CsOsF6 in R-3, +3% uniaxial strain along [1-100], other dimensions held by r²SCAN0 -> calculated band gap 5.03 eV
Y3AlN in Pm-3m by GGA-PBEsol -> ΔH_f -1.02 eV atom⁻¹
Au2CdGeTe4 in I-4 by GAM -> ΔH_f -0.12 eV atom⁻¹
PbMg2CdTeSSe2 in P1 by evGW0@PBEsol -> calculated band gap 2.62 eV